crystal  system  method  remark  result
gaseous TeH(SMe)  name: hydrido(methanethiolato)tellurium  r²SCAN-D4//ωB97X-D3(BJ)  not checked against measurements  IE_v 8.53 eV; adiabatic ionization energy 7.90 eV; adiabatic EA 0.97 eV; first VDE of the corresponding monoanion 1.78 eV
gaseous NiOCl  name: chlorooxonickel  B2GP-PLYP-D3(BJ)//ωB97X-D3(BJ)  not checked against measurements  IE_v 10.60 eV; VEA 3.69 eV; adiabatic EA 3.67 eV; first VDE of the corresponding monoanion 3.73 eV
gaseous TaCl5(NH3)  name: amminepentachlorotantalum  B2GP-PLYP-D3(BJ)//ωB97X-D3(BJ)  not checked against measurements  IE_v 10.39 eV; adiabatic ionization energy 9.74 eV; VEA 1.86 eV; adiabatic EA 2.15 eV; first VDE of the corresponding monoanion 2.41 eV
gaseous Si(vinyl)  name: vinylsilicon  ωB97M-V//ωB97X-D3(BJ)  not checked against measurements  IE_v 6.83 eV; adiabatic ionization energy 6.57 eV; VEA 0.93 eV; adiabatic EA 0.97 eV; first VDE of the corresponding monoanion 1.00 eV
gaseous Mo(NtBu)2Br2  name: dibromobis(tert-butylimido)molybdenum  PBE0-D3(BJ)//ωB97X-D3(BJ)  not checked against measurements  IE_v 8.52 eV; adiabatic ionization energy 7.90 eV; VEA 1.10 eV; adiabatic EA 1.72 eV; first VDE of the corresponding monoanion 2.19 eV
gaseous SnMe2(OH)  name: hydroxodimethyltin  B2GP-PLYP-D3(BJ)//ωB97X-D3(BJ)  not checked against measurements  IE_v 7.51 eV; adiabatic ionization energy 6.59 eV; VEA 1.21 eV; adiabatic EA 1.86 eV; first VDE of the corresponding monoanion 2.42 eV
gaseous ReOF3  name: trifluorooxorhenium  CCSD(T)//ωB97X-D3(BJ)  not checked against measurements  IE_v 10.32 eV; adiabatic ionization energy 9.68 eV; VEA 2.05 eV; adiabatic EA 3.11 eV; first VDE of the corresponding monoanion 3.55 eV
gaseous SnMe3(O2CH)  name: (formato)trimethyltin  PBE0-D3(BJ)//ωB97X-D3(BJ)  not checked against measurements  IE_v 9.58 eV; adiabatic ionization energy 8.48 eV; AEA (anion rearranges) 0.09 eV; vertical detachment energy of the isomerized anion 1.95 eV
gaseous RuH2F  name: fluorodihydridoruthenium  CCSD(T)//ωB97X-D3(BJ)  not checked against measurements; a species has a lower, rearranged form  IE_v 9.28 eV; adiabatic ionization energy (rearranged cation) 8.24 eV; VEA 1.42 eV; adiabatic EA 2.19 eV
gaseous Cr(PF3)  name: (trifluorophosphine)chromium  B2GP-PLYP-D3(BJ)//ωB97X-D3(BJ)  not checked against measurements  IE_v 6.07 eV; adiabatic ionization energy 5.94 eV; VEA 0.31 eV; adiabatic EA 0.64 eV; first VDE of the corresponding monoanion 0.79 eV
gaseous TaCl4(OtBu)  name: (tert-butoxo)tetrachlorotantalum  B2GP-PLYP-D3(BJ)//ωB97X-D3(BJ)  not checked against measurements  IE_v 10.26 eV; adiabatic ionization energy 9.50 eV; VEA 1.59 eV; adiabatic EA 1.89 eV; first VDE of the corresponding monoanion 2.18 eV
gaseous CCl2  name: dichloromethylene  PBE0-D3(BJ)//ωB97X-D3(BJ)  -  IE_v 9.86 eV; adiabatic ionization energy 8.97 eV
gaseous Si(OH)(OEt)  name: ethoxo(hydroxo)silicon  ωB97M-V//ωB97X-D3(BJ)  not checked against measurements  IE_v 9.35 eV; adiabatic ionization energy 8.70 eV
gaseous InF(NH2)2  name: diamidofluoroindium  r²SCAN-D4//ωB97X-D3(BJ)  not checked against measurements  IE_v 9.26 eV; adiabatic ionization energy 8.83 eV; adiabatic EA 1.12 eV; first VDE of the corresponding monoanion 2.02 eV
gaseous RhI(CO)3  name: tricarbonyliodorhodium  r²SCAN-D4//ωB97X-D3(BJ)  not checked against measurements  IE_v 8.63 eV; adiabatic ionization energy 8.62 eV; adiabatic EA 2.00 eV
gaseous WOCl  name: chlorooxotungsten  CCSD(T)//ωB97X-D3(BJ)  not checked against measurements  IE_v 9.09 eV; adiabatic ionization energy 8.52 eV; VEA 1.79 eV